Computed values

## Sr2LaBiO6 (C2/m)
r2SCAN meta-GGA results
average Bader volume of Sr: 17.9 Å3
average Bader volume of La: 18.2 Å3
average Bader volume of Bi: 12.5 Å3
average Bader volume of O: 15.7 Å3

## double perovskite Ba2ScNbO6
HSE06 hybrid DFT results
calculated energy band gap: 4.23 eV

## K6Co2O7 (P2_1/c)
r2SCAN+U results
3p-projected electron count per K site in the occupied bands: 6.0
potassium 3p band centre (filled states only, valence band top at zero): -12.61 eV
3d-projected electron count per Co site in the occupied bands: 6.7
cobalt 3d band centre (filled states only, valence band top at zero): -4.84 eV
2p-projected electron count per O site in the occupied bands: 5.1
oxygen 2p band centre (filled states only, valence band top at zero): -1.76 eV

## SrMn2Sb2 (P-3m1)
r2SCAN+rVV10 results
calculated energy band gap: 0.38 eV